{"compound": "triclinic BaPt2InSn", "space_group": "P-1", "system": "neutral Sn-on-In antisite, supercell size: 30 atoms", "method": "r2SCAN+SOC", "density of states within about 0.4 eV of the Fermi level [states/eV per atom]": 0.512}
{"compound": "BaPdSiGe2", "space_group": "I4mm", "system": "(100) surface, 6.8 Å film", "method": "r2SCAN", "surface energy [J/m2]": 0.78}